First-principles data

compound  symmetry  functional  density of states within about 0.2 eV of the Fermi level [states/eV per atom]  mean Fermi velocity [10⁵ m/s]  Drude plasma energy (mean over directions) [eV]  resistivity times mean free path, ρλ (mean over directions) [10⁻¹⁶ Ω m²]
Nb3Ru  Fm-3m  SOGGA  0.554  5.399  5.950  9.677